tellurium disulfide (TeS2) in R-3m, No. 166, +1.2% uniaxial strain along [11-20]; rev-vdW-DF2; lowest zone-center optical phonon frequency (negative if imaginary) 82.74 cm⁻¹
SiC in Cmmm, at 3 GPa; r²SCAN+D3(BJ); lowest zone-center optical phonon frequency (negative if imaginary) 248.7 cm⁻¹
tantalum pentoxide (Ta2O5) in Cmmm, No. 65, at 3 GPa; SevenNet-0 (machine-learned potential); lowest zone-center optical phonon frequency (negative if imaginary) 12.46 cm⁻¹
CSi3Sn4 in P3m1, No. 156; DFT-r2SCAN; lowest zone-center optical phonon frequency (negative if imaginary) 47.02 cm⁻¹
LaSi4Sr in I-4m2, No. 119; PET-MAD-S 1.6 (machine-learned potential); lowest zone-center optical phonon frequency (negative if imaginary) 112.3 cm⁻¹
Al2NP in R3m, No. 160, at 7.5 GPa; DFT-r2SCAN; lowest zone-center optical phonon frequency (negative if imaginary) 158.3 cm⁻¹
ordered Mg0.5Cd0.5S0.5Se0.5 in Pmc21, No. 26; r²SCAN+D3(BJ); lowest zone-center optical phonon frequency (negative if imaginary) 41.63 cm⁻¹; mean clamped-ion dielectric constant 4.811; orientationally averaged refractive index in the long-wavelength limit 2.193
nitinol (TiNi) in Pmma, No. 51, on the lattice of TiPd; SevenNet-l3i5 (machine-learned potential); lowest zone-center optical phonon frequency (negative if imaginary) 103.0 cm⁻¹
Ag2Li2P2Sr in R-3m, No. 166; DFT-PBEsol; lowest zone-center optical phonon frequency (negative if imaginary) 52.85 cm⁻¹
hcp argon in P63/mmc, No. 194, at 2 GPa; HSE06+D3; lowest zone-center optical phonon frequency (negative if imaginary) 44.08 cm⁻¹
zinc blende ZnS, -2% biaxial strain in the (111) plane; DFT-PBEsol; lowest zone-center optical phonon frequency (negative if imaginary) 289.9 cm⁻¹; average lattice thermal conductivity at room temperature 44.24 W/mK; 300 K lattice thermal conductivity (LTC) transverse to the c axis 42.47 W/mK; phonon thermal conductivity along the c-axis at room temperature 47.79 W/mK; orientation-averaged phonon thermal conductivity at room temperature for isotopically pure material 51.80 W/mK [measured: ZnS (cubic, F-43m): thermal conductivity 27 W/(m K) (single crystal, undoped); unstrained ZnS (F-43m): thermal conductivity 27 W/(m K) (m-ZnS grade); unstrained ZnS (sphalerite, F-43m): thermal conductivity 26.6 W/(m K) (single crystal, 273 K)]
AuBTi in P-3m1, No. 164; DFT-PBEsol; lowest zone-center optical phonon frequency (negative if imaginary) 55.60 cm⁻¹; ab-plane electron-phonon resistivity at room temperature 33.06 uOhm cm; phonon-limited electrical resistivity ρ_c at room temperature 40.86 uOhm cm; electron-phonon coupling parameter 0.230; mean free path of electrons at room temperature 7.178 nm
Al3Pd2Y in P6/mmm, No. 191; PET-OMAD-S (machine-learned potential); lowest zone-center optical phonon frequency (negative if imaginary) 104.0 cm⁻¹
wurtzite GaN in P63mc, +3% biaxial strain in the (10-10) plane, other dimensions held; GAM; lowest zone-center optical phonon frequency (negative if imaginary) 134.2 cm⁻¹
Al5Co4Nb in P4/mmm, No. 123; DFT-HSE06; lowest zone-center optical phonon frequency (negative if imaginary) 102.5 cm⁻¹
HfO4Sn in I-4m2, No. 119; DFT-PBEsol; lowest zone-center optical phonon frequency (negative if imaginary) 126.5 cm⁻¹; average lattice thermal conductivity at room temperature 18.86 W/mK; 300 K lattice thermal conductivity (LTC) transverse to the c axis 22.97 W/mK; phonon thermal conductivity along the c-axis at room temperature 10.63 W/mK; orientation-averaged phonon thermal conductivity at room temperature for isotopically pure material 19.09 W/mK
ordered ZrTiAs0.5Sb0.5 in I4mm, No. 107; DFT-PBEsol; lowest zone-center optical phonon frequency (negative if imaginary) 100.9 cm⁻¹
half-Heusler TiPtGe in F-43m; DFT-PBEsol; lowest zone-center optical phonon frequency (negative if imaginary) 199.3 cm⁻¹
gamma-indium monoselenide in R3m, No. 160, at 3 GPa; rev-vdW-DF2; lowest zone-center optical phonon frequency (negative if imaginary) 40.01 cm⁻¹
IrNa2Ni in R3m, No. 160; rVV10; lowest zone-center optical phonon frequency (negative if imaginary) 134.2 cm⁻¹
As2Mg4NaP in P4/mmm, No. 123; optPBE-vdW; lowest zone-center optical phonon frequency (negative if imaginary) -37.41 cm⁻¹
Mg6O8Ti in Fm-3m, No. 225, +1.5% uniaxial strain along [001]; DFT-r2SCAN; lowest zone-center optical phonon frequency (negative if imaginary) 186.8 cm⁻¹
yuanjiangite (AuSn), +1% uniaxial strain along [11-20], other dimensions held; DFT-r2SCAN; lowest zone-center optical phonon frequency (negative if imaginary) 46.57 cm⁻¹; electron-phonon coupling parameter 0.557; mean free path of electrons at room temperature 9.487 nm
GeO8SrV2 in C2/m, No. 12; DFT-PBEsol; lowest zone-center optical phonon frequency (negative if imaginary) 44.77 cm⁻¹; mean clamped-ion dielectric constant 3.850; orientationally averaged refractive index in the long-wavelength limit 1.962
rhombohedral Se in R-3; r²SCAN+D3(BJ); lowest zone-center optical phonon frequency (negative if imaginary) 73.04 cm⁻¹
anatase-type zirconia in I41/amd, No. 141; DFT-r2SCAN; lowest zone-center optical phonon frequency (negative if imaginary) 135.5 cm⁻¹; mean clamped-ion dielectric constant 4.122; orientationally averaged refractive index in the long-wavelength limit 2.030; refractive index difference n_e − n_o -0.037 [measured: ZrO2 (phase not stated): electronic permittivity 4.8 (refractive index squared), refractive index 2.1 (at 633 nm), size of the birefringence 0.07]
HfRu2Ge in P4/mmm; GAM; lowest zone-center optical phonon frequency (negative if imaginary) 148.1 cm⁻¹
Ag2CoSn in P63/mmc; DFT-HSE06 (remark: doubtful: the run may have ended in a false, metastable or unconverged electronic or spin state); lowest zone-center optical phonon frequency (negative if imaginary) -407.1 cm⁻¹
ordered Hg0.75Zn0.25Se0.25Te0.75 in Cm, No. 8; Stillinger-Weber (force field); lowest zone-center optical phonon frequency (negative if imaginary) 42.11 cm⁻¹
SnSi3 in P-4m2, at 1 GPa; PBEsol+SOC; lowest zone-center optical phonon frequency (negative if imaginary) 83.15 cm⁻¹
Au4Ca2GaIn2Zn in C222, No. 21; DFT-r2SCAN; lowest zone-center optical phonon frequency (negative if imaginary) 34.95 cm⁻¹
HfTiCu in P4/nmm; DFT-PBEsol; lowest zone-center optical phonon frequency (negative if imaginary) 77.58 cm⁻¹; ab-plane electron-phonon resistivity at room temperature 27.19 uOhm cm; phonon-limited electrical resistivity ρ_c at room temperature 40.67 uOhm cm; electron-phonon coupling parameter 0.310; mean free path of electrons at room temperature 6.330 nm